DFT results

* monoclinic Sc5Pt in C2/m: DFT (r2SCAN) ΔHf -0.4 eV atom⁻¹